- one Li atom on free-standing pristine monolayer h-BN, at 2% biaxial tension, where it lands, in a periodic sheet of 72 atoms: HSE06+rVV10 on r²SCAN+rVV10 geometries top filled electronic level, measured from the vacuum level on the side where the atom sits -3.08 eV, LUMO energy relative to the vacuum level on the atom's side -1.74 eV
- MoClBr4 → MoClBr3 + Br (gas phase): CCSD(T)//ωB97X-D3(BJ) (remark: not checked against measurements; some of this molecule's thresholds have a large triples correction) dissociation energy at 0 K 1.25 eV
- O2 on the Ti-ended clean TiN(111) slab, coverage 1.08 per nm², reacted: split into 2 × O (on Ti), 1 O-O bond opened: RPBE (remark: the program warned about an electronic state; may include a change of the slab's magnetic state; the slab's magnetism is unchecked) shortest O_ads–Ti_surf bond distance 1.97 Å
- interstitial H near the interface of amorphous Al2O3 on amorphous In3GaZn2O8, 5.8 Å into the amorphous Al2O3 from interface 1, bonded to 1 O at charge +1, bonded to 2 Al at charge -1: hybrid DFT (HSE06) (remark: one site in one model; one charge is only metastable; its depth differs with its charge; this method missed its lab check) defect level (+1/0) above E_V of a-In3GaZn2O8 5.20 eV, depth of the (+1/0) defect level below the conduction band edge of amorphous In3GaZn2O8 -2.94 eV, defect level (+1/0) above E_V of a-Al2O3 5.31 eV, depth of the (+1/0) defect level below the conduction band edge of amorphous Al2O3 0.12 eV, defect level (+1/-1) above E_V of a-In3GaZn2O8 3.53 eV, depth of the (+1/-1) defect level below the conduction band edge of amorphous In3GaZn2O8 -1.26 eV
- amorphous oxide with a metal composition of In:Ga:Zn = 1:2:1, O atom (bonded to 2 In and 1 Ga; 3.92 Å from the defect) at interstitial H (charge +1; as a hydroxyl; nearest metals Ga at 2.4 Å, Zn at 2.7 Å, In at 2.7 Å, Ga at 2.8 Å and In at 3.0 Å): HSE06 on r²SCAN geometries (remark: such values missed their lab check; a learned potential made the glass) ¹⁷O quadrupole coupling constant (C_Q) 5.46 MHz
- (0001)-oriented α-Al2O3 with a hydroxylated surface, 15.3 bridge-bonded OH per nm², reaction O-H* + O-WF5* → (O)2WF4* + HF (later ligand exchange; following O-H* + WF6 → O-WF5* + HF; the grafted W is bonded to one O of the surface), surface cell area 1.37 nm²: r²SCAN+rVV10 (remark: this method missed its lab check on barriers) activation barrier 1.21 eV, reverse activation energy from the adsorbed products 1.57 eV
- Zr-substituted polar orthorhombic HfO2 (25% of cation sites) with plane-by-plane dopant filling of adjacent cation planes normal to the Pca2_1 c axis, zero stress, Hf24Zr8O64 supercell, single domain, axis 1 ∥ long axis, axis 3 ∥ P (fluorite reference): r²SCAN+rVV10 clamped-ion term e33^(0) 0.63 C/m², ionic contribution to the piezoelectric coefficient e33 -2.08 C/m², elastic constant C33 without internal-strain relaxation 447 GPa
- Si dangling bond back-bonded to two Si and one O near the Al2O3/Si(001) interface, 0.6 Å into the Si from interface 2, the lower (001) face of Si against Al2O3, total charge +1, reaction: Si-H → bare Si + H in a nearby bond: DFT (r2SCAN) (remark: one path at one site in one model; only H's modes are counted; the same calculation in HSE06 missed its lab check) ΔZPE of the forward barrier for H -0.070 eV, change in forward barrier height due to zero-point energy, deuterated -0.050 eV, zero-point correction to the reverse barrier with hydrogen -0.054 eV, ΔZPE‡_rev (D) -0.038 eV, reaction-energy shift from zero-point motion for ¹H -0.016 eV, ZPE correction to the reaction energy (D) -0.011 eV
- substitutional As on Si sites at the WSi2(110)/TaN(0001) interface (tetragonal WSi2, Ta-terminated WC-type TaN), 1 solute per 0.71 nm², 4:9 surface unit cell match, twist angle 0.2°, TaN strain 3.1% and 2.3%: DFT (r2SCAN) (remark: not checked against measurements; an idealized interface, with no sites tried inside the TaN; the host has moments that may be an artifact; the conductor would break within itself first) free surface segregation energy, bulk WSi2 substitutional site → WSi2 fracture surface (negative when surface-bound) -1.33 eV
- amorphous SiO2 with a monoclinic HfO2(001) overlayer, Si atom (bonded to 4 O at 1.57 to 1.83 Å; 3.2 Å from the defect's centre; 1.8 Å into the amorphous SiO2 from the interface) at an O vacancy (charge +2; 0.5 Å into the monoclinic HfO2 from the interface) in a stack: HSE06 ΔSCF (remark: atoms' shifts narrowly missed their lab check; one small model of the interface; atoms move off their sites; the frozen core made Si's shifts 12% too large in test molecules) Si 2p core-level shift with respect to the mean binding energy in the interior of a-SiO2 without the defect 1.06 eV
- Cl-terminated Ge(001)-(2×1), reaction SiCl2(g) + Cl* → SiCl3* (insertion in a surface bond) at a surface Ge atom, surface cell area 2.56 nm²: ωB97M-V//r²SCAN+rVV10 (remark: not checked against measurements) pre-reaction adsorption energy, negative when bound -0.31 eV, reaction energy from separated reactants to product -2.10 eV
- gaseous InCpMe2, name: (cyclopentadienyl)dimethylindium: ωB97X-D3(BJ) Hirshfeld charge of the indium atom 0.58 e, cyclopentadienyl Hirshfeld charge q(Cp) -0.24 e, least positive methyl ligand charge (Hirshfeld) -0.18 e, highest Hirshfeld charge on any one methyl ligand -0.16 e
- cubic Au [Fm-3m, cubic], under (110)[001] shear, all other stress components relaxed: DFT (r2SCAN) (remark: past the first instability in r2SCAN) strain normal to the shear plane at 10.5% shear strain -2.0 %, strain normal to the shear plane at 12.2% shear strain -2.5 %, strain normal to the shear plane at 14% shear strain -3.0 %, strain normal to the shear plane at 15.8% shear strain -3.6 %, strain normal to the shear plane at 17.5% shear strain -4.2 %
- bare Ru(0001), ordered monolayer of the thiol C11H25NS (R-SH → RS* + ½ H2, R = 11-aminoundecyl), 5.29 molecules per nm², 1 per cell: r²SCAN+rVV10 on rev-vdW-DF2 geometries (remark: this kind of calculation missed its lab check; such changes were mostly too negative) Φ_coated − Φ_uncoated -2.68 eV
- gas-phase reaction GeMe3(NMe2) → GeMe3 + NMe2: a collision-limit estimate on PBE0-D3(BJ) (remark: not checked against measurements) upper-limit estimate of log10(k_∞ / s⁻¹) at T = 200 °C -13.6, upper-limit estimate of log10(k_∞ / s⁻¹) at T = 300 °C -7.8, upper-limit estimate of log10(k_∞ / s⁻¹) at T = 400 °C -3.8
- Si(110), with one H on each top Si atom, etch step (*Si)(*SiH)2SiF + HF(g) → (*SiH)2SiF2 + *SiH (HF breaking the Si-Si back bond), 1.25 nm² cell: transition-state theory on r²SCAN+rVV10 (remark: this method missed its lab check on barriers) log₁₀[r(1 Torr, 25 °C)/s⁻¹] for reaction from the gas phase (r per free site) -20.9, log₁₀[r(1 Torr, 250 °C)/s⁻¹] for reaction from the gas phase (r per free site) -10.5, log₁₀[r(1 Torr, 600 °C)/s⁻¹] for reaction from the gas phase (r per free site) -4.9, log₁₀ of the surface reaction rate constant k (s⁻¹) from the adsorbed state at 25 °C -16.3, log₁₀ of the surface reaction rate constant k (s⁻¹) from the adsorbed state at 250 °C -4.1, log₁₀ of the surface reaction rate constant k (s⁻¹) from the adsorbed state at 600 °C 2.3
- amorphous oxide with a metal composition of In:Ga:Zn = 1:1:2, O atom (bonded to 1 In and 3 Zn; 3.96 Å from the defect) at interstitial H (charge -1; as a hydroxyl; nearest metals Ga at 2.5 Å, In at 2.7 Å, Ga at 2.8 Å, In at 3.0 Å and Zn at 3.1 Å): DFT (r2SCAN) (remark: not checked against measurements; a learned potential made the glass; the structure isn't a minimum in HSE06; metals trap two of the electrons, and in HSE06 such forms are almost never as stable as charge +1; includes a lasting rearrangement of the glass; without the cell's charged background, about 0.2 eV higher per unit of positive charge; with the core hole its sign may differ) O 1s binding energy shift without final-state effects, relative to the O average in the defect-free film 0.29 eV, initial-state oxygen 1s core-electron binding energy minus that of the same atom without the defect -0.06 eV
- rhombohedral ZnInGaO4 [R3m, rhombohedral], Mg interstitial, modeled as ordered, charge state q = +2: DFT (PBEsol) d(Mg–Zn) for the 3 closest Zn atoms 2.43 Å, stretching force constant between magnesium and each of its 3 nearest zinc atoms 5.6 eV/Å²
- (001) silicon with a Si4O5N2 overlayer, Si dangling bond (backed by three Si, a centre of the Pb family) near the interface, 0.9 Å into the Si from interface 1, total charge 0, reaction: Si-H + H′2 → Si-H′ + HH′: HISS (remark: one path at one site in one model; the same calculation in HSE06 missed its lab check) activation barrier in the forward direction 2.23 eV, back-reaction barrier, E_b,rev 2.10 eV, energy of reaction (final minus initial state) 0.13 eV
- InN, Cu incorporated on the In sublattice: DD-RSH-CAM (remark: a further charge may be stable; this method missed its lab check) max. stable charge state q 2 e, lowest value of q among the stable charge states 0.00 e
- amorphous SiO2 with 4.1 OH/nm², reaction O-H* + ZrCl4 → O-ZrCl3* + HCl at a full inhibitor layer of (dimethylamino)trimethylsilane (bound by SiMe3(NMe2) + H* → SiC3H9* + C2H7N; 2.8 per nm²), 1.45 nm² surface unit cell, gas-phase pressure of 10 Pa: transition-state theory on ωB97M-V//r²SCAN+rVV10 (remark: not checked against measurements; one patch of a glass that a learned potential made; the slab has a lower form; with estimated vibrations) Arrhenius activation energy of the surface reaction starting from the adsorbed state at 250 °C 0.94 eV, log10(k/s⁻¹) from the adsorbed state at 250 °C 2.0, log10 of the reverse rate constant in s⁻¹ at 250 °C 9.7, lg of the reactive collision probability at the surface at 250 °C -9.2
- the gas-phase reaction Mn(hfac)2 → Mn(hfac) + hfac, hfac: hexafluoroacetylacetonato: a collision-limit estimate on ωB97M-V//PBE0-D3(BJ) (remark: not checked against measurements) upper-limit estimate of log10(k_∞ / s⁻¹) at T = 200 °C -31.4, upper-limit estimate of log10(k_∞ / s⁻¹) at T = 300 °C -22.2, upper-limit estimate of log10(k_∞ / s⁻¹) at T = 400 °C -15.7
- Si2H6 adsorbed on Si/Ti-terminated C54-TiSi2(131) (axes a < b < c): r²SCAN+rVV10//rev-vdW-DF2 (remark: the same calculation in rev-vdW-DF2 missed its lab check on binding energies) G_ads (harmonic), 10 Pa, 200 °C -0.54 eV, G_ads (harmonic), 10 Pa, 300 °C -0.29 eV, G_ads (harmonic), 10 Pa, 400 °C -0.04 eV
- cubic Al [Fm-3m, cubic], sheared along [11-2] on (111) with all other stress components relaxed to a constant 2 GPa hydrostatic tension, stress and strain in excess of their hydrostatic values: DFT (r2SCAN) (remark: past the first instability in r2SCAN) smallest aluminum–aluminum separation at maximum stress between atoms that were neighbours at zero strain 2.8 Å, longest Al–Al bond length at peak stress (bonds as defined in the unstrained crystal) 3.17 Å